An ordered monolayer of the carboxylic acid C12H24O3 (R-COOH → RCOO* + ½ H2, R = 11-hydroxyundecyl) on bare Ir(111) substrate (5.24 molecules per nm², 1 per cell) was studied in rev-vdW-DF2, where its n(gauche) for the tail bonds equals 0 per cell, its mean molecule–substrate bond count equals 2 per molecule and its average adsorbate–substrate bond length d(O–Ir) equals 2.12 Å.